Relaxed structures from a DFT study of a free-standing 1.06 nm thick (100) film of TiN (Fm-3m); 5 atomic layers, with 5.6 F atoms/nm² adsorbed in an ordered layer on the top face

They can include metastable forms, forms that only their symmetry keeps from distorting, and reference structures, such as a clean host or a free molecule. Many lattices were held, and may come from another functional.

A film (1 F, 10 N and 10 Ti atoms), relaxed in PBEsol:
21
Lattice="2.9943 2.9943 0 -2.9943 2.9943 0 0 0 23.5" pbc="T T F"
N -1.454 1.552 7.45
N 1.54 1.552 7.45
Ti 0.043 0.055 7.617
Ti 0.043 3.05 7.614
N 0.043 0.055 9.588
Ti -1.454 1.552 9.61
Ti 1.54 1.553 9.61
N 0.043 3.05 9.612
Ti 0.043 0.056 11.673
N -1.454 1.553 11.708
N 1.54 1.553 11.708
Ti 0.043 3.05 11.734
N 0.043 0.056 13.827
Ti -1.454 1.553 13.814
Ti 1.541 1.553 13.813
N 0.043 3.05 13.811
Ti 0.043 3.05 15.792
N -1.454 1.553 15.901
N 1.541 1.553 15.901
Ti 0.044 0.056 16.114
F 0.045 0.056 17.902

A film (1 F, 10 N and 10 Ti atoms), relaxed in r2SCAN:
21
Lattice="2.9943 2.9943 0 -2.9943 2.9943 0 0 0 23.5" pbc="T T F"
N -1.501 4.435 7.396
N 1.493 4.435 7.396
Ti -0.004 2.937 7.563
Ti -0.004 5.932 7.556
N -0.004 2.937 9.552
Ti -1.501 4.435 9.57
Ti 1.493 4.435 9.57
N -0.004 5.932 9.584
Ti -0.004 2.937 11.656
N -1.501 4.435 11.698
N 1.493 4.435 11.698
Ti -0.004 5.932 11.724
N -0.004 2.937 13.84
Ti -1.501 4.435 13.834
Ti 1.493 4.435 13.834
N -0.004 5.932 13.822
Ti -0.004 5.932 15.826
N -1.501 4.435 15.933
N 1.493 4.435 15.933
Ti -0.004 2.937 16.189
F -0.004 2.937 17.979
